First-principles data

SnGeO4 (F-43m)
functional: DFT-r2SCAN
calculated energy band gap: 2.84 eV

CsBiZr2O6 (P4/mmm)
functional: HSE06@PBE
calculated energy band gap: 3.52 eV